DFT results

When C₂TaZr (R3̄m) is calculated with r2SCAN meta-GGA, the shear modulus is 209 GPa, the Young's modulus is 503 GPa, the Poisson ratio is 0.20, the density is 10.3 g/cm³, the hydrostatic bulk modulus is 284 GPa and the universal anisotropy index is 0.09.